First-principles data

The etch reaction AlF3(s) + NH3(g) → AlF3(NH3)(g) of bulk solid phase of AlF3 (R-3c) was studied in r2SCAN+rVV10, where its overall ΔE per removed atom equals 1.56 eV.
Within ωB97M-V//r2SCAN+rVV10, the reaction Cu* + Cl* + NH3(g) → Cu vacancy + Cu(NH2)(g) + HCl(g) at a top Cu atom (originally bonded to 3 Cl) on CuCl surface with (110) orientation (surface area of 1.60 nm² per cell) (remark: r2SCAN+rVV10 missed its lab check on which materials etch; the whole slab distorted, so it may not be the real surface) is found to have an overall ΔE per removed atom of 4.58 eV.
Within HSE06-D3(BJ)//r2SCAN+rVV10, the reaction Zn* + 2 HCl(g) + 2 CH3CN(g) → Zn vacancy holding 2 H + ZnCl2(CH3CN)2(g) at a top Zn atom (originally bonded to 3 O) on ZnO(10-10) (wurtzite, P6_3mc, bare surface) (surface area of 1.34 nm² per cell) (remark: not checked against measurements) is found to have an overall ΔE per removed atom of -2.30 eV.
Within rev-vdW-DF2//r2SCAN+rVV10, the etch reaction NiCl2(s) + NH3(g) → NiCl(NH2)(g) + HCl(g) of bulk NiCl2 (R-3m) (remark: only r2SCAN+rVV10 has a lab check's verdict) is found to have an overall ΔE per removed atom of 2.92 eV.
Within HSE06-D3(BJ)//r2SCAN+rVV10, the reaction Al* + 3 F* + H2(g) → Al vacancy + AlHF2(g) + HF(g) at a top Al atom (originally bonded to 2 O and 2 F) on F-covered amorphous Al2O3 (7.2 F atoms/nm²) (surface area of 1.11 nm² per cell) (remark: r2SCAN+rVV10 missed its lab check on which materials etch; one patch of a glass that a learned potential made; the surface is metastable, as it has a lower form) is found to have an overall ΔE per removed atom of 4.66 eV.
Within ωB97M-V//r2SCAN+rVV10, the etch reaction MgF2(s) + Hacac(g) → MgF(acac)(g) + HF(g) of bulk MgF2 (P42/mnm) (remark: only r2SCAN+rVV10 has a lab check's verdict) is found to have an overall ΔE per removed atom of 3.28 eV.
The etch reaction LaCl3(s) + 2 Hacac(g) → LaCl(acac)2(g) + 2 HCl(g) of bulk LaCl3 (P63/m) was studied in HSE06-D3(BJ)//r2SCAN+rVV10 (remark: only r2SCAN+rVV10 has a lab check's verdict), where its overall ΔE per removed atom equals 2.82 eV.
The reaction Co* + 2 Cl* + 2 NH3(g) → Co vacancy + CoCl2(NH3)2(g) at a top Co atom (originally bonded to 5 Cl) on CoCl2 surface with (10-14) orientation (surface area of 1.49 nm² per cell) was studied in RPBE//r2SCAN+rVV10 (remark: not checked against measurements; another spin state is close in energy), where its overall ΔE per removed atom equals -0.73 eV.
Within ωB97M-V//r2SCAN+rVV10, the reaction In* + 3 F* + 2 Zn(C2H5)2(g) → In vacancy + InF(C2H5)2(g) + 2 ZnF(C2H5)(g) at a top In atom (originally bonded to 6 F) on InF3 surface with (01-12) orientation (surface area of 1.17 nm² per cell) (remark: r2SCAN+rVV10 missed its lab check on which materials etch) is found to have an overall ΔE per removed atom of 3.70 eV.
Within HSE06-D3(BJ)//r2SCAN+rVV10, the etch reaction TiO2(s) + 4 CH3OH(g) → Ti(OCH3)4(g) + 2 H2O(g) of bulk TiO2 (I41/amd) (remark: only r2SCAN+rVV10 has a lab check's verdict) is found to have an overall ΔE per removed atom of 1.11 eV.
Within rev-vdW-DF2//r2SCAN+rVV10, the etch reaction LaF3(s) + CH3COOH(g) → LaF2(CH3COO)(g) + HF(g) of bulk LaF3 (P-3c1) (remark: only r2SCAN+rVV10 has a lab check's verdict) is found to have an overall ΔE per removed atom of 3.77 eV.
The etch reaction 1/2 Sc2O3(s) + 3 HCOOH(g) → Sc(HCOO)3(g) + 1.5 H2O(g) of bulk solid phase of Sc2O3 (Ia-3) was studied in RPBE//r2SCAN+rVV10 (remark: only r2SCAN+rVV10 has a lab check's verdict), where its overall ΔE per removed atom equals 0.19 eV.